PBEsol gives Ti2NbPd8 [C2/m] an average DOS within approximately ±0.4 eV of the Fermi level of 0.586 states/eV per atom.

PBEsol gives the v_Ga^0 defect (next to 3 Au and 7 Cu) in Au3Cu7Ga4 [P-1] (28-atom simulation cell) an average DOS within approximately ±0.4 eV of the Fermi level of 0.313 states/eV per atom.

GAM predicts that ZrNb5N6 [P-6m2] has an average DOS within approximately ±0.4 eV of the Fermi level of 0.261 states/eV per atom.

LDA gives Nb3Mo3AgAl [R3] an average DOS within approximately ±0.4 eV of the Fermi level of 1.076 states/eV per atom.

LDA gives TiMo3Te8 [Cm] an average DOS within approximately ±0.4 eV of the Fermi level of 0.471 states/eV per atom.

HSE06 gives the Mn_Fe defect in La2FeIr3P4 [P-4m2] (substitution level 1/4) (remark: doubtful: the cell isn't fully relaxed) an average DOS within approximately ±0.4 eV of the Fermi level of 0.309 states/eV per atom, a degree of spin polarisation around E_F of 4.79 %, a net spin magnetic moment per cell of 13.11 μ_B and a largest local magnetic moment (spin contribution) of 4.026 μ_B.

rev-vdW-DF2 predicts that NbIr [Pmma] has an average DOS within approximately ±0.4 eV of the Fermi level of 0.866 states/eV per atom.

HSE06 predicts that the Bi_Te defect in Cu2CdGeSe2Te2 [Fmm2] (substitution level 1/8) (remark: doubtful: a missing or small moment may come from starting with too little spin, or none) has an average DOS within approximately ±0.4 eV of the Fermi level of 0.096 states/eV per atom.

HSE06 predicts that the Ge_Si^0 defect (next to 3 Ge, 2 Si, 2 V and 3 W) in VWGeSi3 [Amm2] (36-atom simulation cell) has an average DOS within approximately ±0.4 eV of the Fermi level of 0.269 states/eV per atom.

r2SCAN predicts that the Ru_Rh^0 defect in YRuRh2C [P4/mmm] (30-atom simulation cell) has an average DOS within approximately ±0.4 eV of the Fermi level of 0.507 states/eV per atom.

r2SCAN+SOC gives the Al_Sn defect in Nb5Sn [C2/m] (substitution level 1/4) an average DOS within approximately ±0.4 eV of the Fermi level of 0.823 states/eV per atom.

HSE06 predicts that the Pt_Pd defect (site 1 of 3) in Mg2Pd8Zn [P4/mmm] (substitution level 1/32) has an average DOS within approximately ±0.4 eV of the Fermi level of 0.501 states/eV per atom.

HSE06 predicts that the Ru_Pd defect in L12 PdCu3 [Pm-3m] (substitution level 1/8) has an average DOS within approximately ±0.4 eV of the Fermi level of 0.299 states/eV per atom.

HSE06 predicts that the O_i^0 defect in Ba2CaAu3Sn4 [P-4m2] (30-atom simulation cell) has an average DOS within approximately ±0.4 eV of the Fermi level of 0.372 states/eV per atom.

r2SCAN predicts that Mg3Y4Ru2 [P2/m] has an average DOS within approximately ±0.4 eV of the Fermi level of 0.744 states/eV per atom.

OFR2 gives Ti16Ta4Al8C11Cl [R3m] an average DOS within approximately ±0.4 eV of the Fermi level of 0.377 states/eV per atom.

r2SCAN+SOC gives the Rh_Al defect in tetragonal Pt3Al [P4/mbm] (substitution level 1/8) an average DOS within approximately ±0.4 eV of the Fermi level of 0.750 states/eV per atom.

r2SCAN+D3(BJ) gives MgPtPdAg [Pmmm] an average DOS within approximately ±0.4 eV of the Fermi level of 0.356 states/eV per atom.

HSE03 gives the Bi_Pt defect in CaF2-type platinum dialuminide (substitution level 1/16) an average DOS within approximately ±0.4 eV of the Fermi level of 0.323 states/eV per atom.

r2SCAN predicts that the W_Mo^0 defect (next to 12 Al) in ordered W0.5Mo1.5CuAl5 [Cmmm] (32-atom simulation cell) has an average DOS within approximately ±0.4 eV of the Fermi level of 0.128 states/eV per atom.

rVV10 predicts that Ta4BiS7 [C2/m] (two dopants in close proximity) has an average DOS within approximately ±0.4 eV of the Fermi level of 0.528 states/eV per atom.

r2SCAN gives MgSc5Se6 [C2/m] an average DOS within approximately ±0.4 eV of the Fermi level of 0.547 states/eV per atom.

HSE06 gives ordered Hf0.5Ti0.5NiSi4 [P1] an average DOS within approximately ±0.4 eV of the Fermi level of 0.293 states/eV per atom.

r2SCAN predicts that Sr2Pt3Zn6 [P-62m] has an average DOS within approximately ±0.4 eV of the Fermi level of 0.361 states/eV per atom.

r2SCAN+D3(BJ)-ATM gives the v_W^0 defect (site 1 of 2) in TaW2MoSe8 [Cm] (24-atom simulation cell) (remark: doubtful: the average over energy may be far from the value at the Fermi level itself, and can even change the other way) an average DOS within approximately ±0.4 eV of the Fermi level of 0.365 states/eV per atom.

r2SCAN predicts that the Co_Ni defect in ScNi2Zn10 [P-1] (substitution level 1/4) has an average DOS within approximately ±0.4 eV of the Fermi level of 0.447 states/eV per atom.

r2SCAN gives Pd3Ni5 [Cmmm] an average DOS within approximately ±0.4 eV of the Fermi level of 1.165 states/eV per atom, a degree of spin polarisation around E_F of -75.02 % and a largest local magnetic moment (spin contribution) of 0.881 μ_B.

PBEsol gives SnSi3C2Ge2 [Fmm2] (remark: doubtful) an average DOS within approximately ±0.4 eV of the Fermi level of 0.229 states/eV per atom.

HISS gives the Al_Pt defect (8-fold site) in Pt2AuZn7 [P3m1] (substitution level 1/6) (remark: doubtful) an average DOS within approximately ±0.4 eV of the Fermi level of 0.236 states/eV per atom.

HSE06 predicts that the Pt_Ga^0 defect (site 1 of 3) in Sr2PtPd3Ga4 [P-4m2] (30-atom simulation cell) has an average DOS within approximately ±0.4 eV of the Fermi level of 0.395 states/eV per atom.

N12 gives the W_Ta defect (site 3 of 3) in Ta5CN4 [P-6m2] (doped with 20% tungsten) an average DOS within approximately ±0.4 eV of the Fermi level of 0.234 states/eV per atom.

PBEsol predicts that the S_Se defect in YScSe2 [R-3m] (substitution level 1/14) has an average DOS within approximately ±0.4 eV of the Fermi level of 0.512 states/eV per atom.